Formula; System; Method; Remark; Result
dimerized Si(100)-(2×1) surface saturated with one H atom per dimer atom; dimethylbis(methylcyclopentadienyl)hafnium adsorbed, 1.18 nm² cell; transition-state theory on rev-vdW-DF2//r2SCAN+rVV10; "not checked against measurements; crowded by its periodic images"; log10 k_des (k_des in s⁻¹) for desorption of the intact molecule at 150 °C 12.0
bare Ru(0001); "MoO2Cl2 adsorbed on a full inhibitor layer of butanethiol (bound by BuSH → C4H9S* + ½ H2; 5.7 per nm²), 1.57 nm² cell"; transition-state theory on rev-vdW-DF2//r2SCAN+rVV10; "not checked against measurements; it binds more strongly between the inhibitors; rates may be too high at low temperature; with estimated vibrations"; log10 k_des (k_des in s⁻¹) for desorption of the intact molecule at 250 °C 12.3
bare TiN(100); "dicarbonyl(methylcyclopentadienyl)(nitrosyl)molybdenum adsorbed on a full inhibitor layer of acetylacetone (enol) (bound by Hacac → C5H7O2* + ½ H2; 3.4 per nm²), less one molecule per cell,, 1.78 nm² cell"; transition-state theory on optB88-vdW//r2SCAN+rVV10; "not checked against measurements; it binds more strongly between the inhibitors; with estimated vibrations"; "log10 k_des (k_des in s⁻¹) for desorption of the intact molecule at 150 °C 10.8; log10 k_des (k_des in s⁻¹) for desorption of the intact molecule at 250 °C 12.2; log10 k_des (k_des in s⁻¹) for desorption of the intact molecule at 350 °C 13.1"
amorphous Si3N4 with surface densities of 4.3 NH2 and 4.3 NH per nm²; "tricarbonyl(trimethylenemethane)ruthenium adsorbed on a full inhibitor layer of acetic acid (bound by AcOH + NH2* → C2H3O2* + NH3; 4.3 per nm²), less one molecule per cell,, 1.16 nm² cell"; transition-state theory on rev-vdW-DF2//r2SCAN+rVV10; "not checked against measurements; one patch of a glass that a learned potential made; the slab has a lower form; with estimated vibrations"; log10 k_des (k_des in s⁻¹) for desorption of the intact molecule at 150 °C 12.5
methylated amorphous SiO2 (a model of SiOCH), with 2.8 Si-CH3 and 1.4 OH per nm², carrying the product of O-H* + Ru(tmm)(CO)3 → O-Ru(CO)3(tmm·H)*; H2 adsorbed, 1.45 nm² cell; transition-state theory on rev-vdW-DF2//r2SCAN+rVV10; "not checked against measurements; one patch of a glass that a learned potential made; the precursor's own reaction is doubtful; the slab may have a lower form"; "log10 k_des (k_des in s⁻¹) for desorption of the intact molecule at 150 °C 12.9; log10 k_des (k_des in s⁻¹) for desorption of the intact molecule at 250 °C 12.9; log10 k_des (k_des in s⁻¹) for desorption of the intact molecule at 350 °C 12.8; log10 k_des (k_des in s⁻¹) for desorption of the intact molecule at 450 °C 12.7"
amorphous HfO2 with 6.7 OH per nm²; "tetrakis(dimethylamido)hafnium adsorbed on a full inhibitor layer of butanethiol (bound by BuSH + OH* → C4H9S* + H2O; 3.3 per nm²), less one molecule per cell,, 1.19 nm² cell"; transition-state theory on HSE06-D3(BJ)//r2SCAN+rVV10; "not checked against measurements; one patch of a glass that a learned potential made; with estimated vibrations"; log10 k_des (k_des in s⁻¹) for desorption of the intact molecule at 150 °C 12.3
hydroxylated m-ZrO2(-111) with 4.5 bridging OH/nm²; "tricarbonyl(trimethylenemethane)ruthenium adsorbed on a full inhibitor layer of 3-hexyne (bound by hexyne + H* → C6H11*; 3.0 per nm²), 1.33 nm² cell"; transition-state theory on ωB97M-V//r2SCAN+rVV10; "not checked against measurements; with estimated vibrations"; log10 k_des (k_des in s⁻¹) for desorption of the intact molecule at 150 °C 12.7
clean Cu(111) surface; "H2 adsorbed on a full inhibitor layer of methanethiol (bound by MeSH → CH3S* + ½ H2; 6.1 per nm²), 1.48 nm² cell"; transition-state theory on rev-vdW-DF2//r2SCAN+rVV10; r2SCAN+rVV10 missed its lab check on layers' densities and losses; "log10 k_des (k_des in s⁻¹) for desorption of the intact molecule at 350 °C 13.0; log10 k_des (k_des in s⁻¹) for desorption of the intact molecule at 450 °C 12.9"